r2SCAN-D4/SMD//B3LYP-D4 with no outer waters and a literature proton hydration energy gives the aqueous equilibrium [VO2(C3H4O4)(H2O)3]⁺ ⇌ [VO(C3H2O4)(OH)(H2O)2] + H2O + H⁺ (ligand, in any protonation state: malonate) (remark: the same calculation in ωB97M-V/SMD missed its lab check; the method's mean absolute error on like measurements is 4.0 log units) a −log₁₀ Ka (T = 25 °C) of -7.4.

r2SCAN+rVV10 predicts that S on Te's site in alpha-As2Te3 (space group C2/m) (on the 4i site with 3 As neighbours at a mean 2.82 Å) has an unpaired electron number in the q = 0 state of 0.0 and an unpaired electron number in the q = -2 state of 0.0.

r2SCAN on HSE06 geometries predicts that the carbon–vacancy complex (CO–VO) in monoclinic hafnium dioxide (charge -1, spin 1/2, on the O site with 4 Hf at a mean 2.20 Å and the O site with 3 Hf at a mean 2.08 Å, about C1 symmetry, nucleus: O with 3 Hf at 2.05 to 2.14 Å, 3.61 Å from the atom with the most spin) has a quadrupolar coupling constant χ of oxygen-17 of 0.85 MHz and an atomic spin population (Voronoi partitioning) of 0.040 electrons.

r2SCAN+rVV10 predicts that GaMe3 adsorbed on β-Si3N4(0001) with 6.0 OH and 6.0 NH per nm² (associative (non-dissociative) adsorption at 0.67 nm⁻²) (remark: the surface is metastable, as it has a lower form) has an E_def(surface) of 0.18 eV, an adsorbate preparation energy of 0.10 eV, an interaction energy (E_int) of the distorted fragments, adsorbate and surface of -1.07 eV and a nonlocal dispersion contribution to the adsorption energy of -0.32 eV.

DFT (r2SCAN) predicts that an O atom (bonded to 1 In and 3 Zn; 3.64 Å from the defect) at interstitial H (charge -1; as H on metal; nearest metals Zn at 1.6 Å, Zn at 1.8 Å, Zn at 3.3 Å, Ga at 3.4 Å and Ga at 3.7 Å) in low-density amorphous InGaZnO4 (5.24 g/cm³) (remark: not checked against measurements; a learned potential made the glass; usually not the lowest form at this charge; without the cell's charged background, about 0.2 eV higher per unit of positive charge; with the core hole its sign may differ) has an initial-state contribution to the O 1s binding energy shift from the average over O atoms in the defect-free film of 0.05 eV and an initial-state contribution to the O 1s binding energy shift, referenced to the same atom with no defect present of 0.03 eV.

scalar-relativistic r2SCAN predicts that an isolated system of two neutral magnesium atoms (interaction energy as a fraction of the bare internuclear repulsion, lowest state identified) (remark: not checked against measurements) has a Coulomb screening function at an internuclear distance of 0.8 Å of 0.0378, a Coulomb screening function at an internuclear distance of 0.9 Å of 0.0267, a Coulomb screening function at an internuclear distance of 1 Å of 0.0195, a Coulomb screening function at an internuclear distance of 1.1 Å of 0.0149, a Coulomb screening function at an internuclear distance of 1.2 Å of 0.0118 and a Coulomb screening function at an internuclear distance of 1.3 Å of 0.00969.

DFT (r2SCAN) predicts that La on Li's site in ferroelectric LiTaO3 (space group R3c) has an unpaired electron number in the q = +2 state of 0.0 and an unpaired electron number in the q = +1 state of 1.

B2GP-PLYP-D3(BJ)//ωB97X-D3(BJ) gives gaseous WF(NH2) (name: amidofluorotungsten) (remark: not checked against measurements) an anion vertical electron detachment energy (VEDE) of 1.19 eV.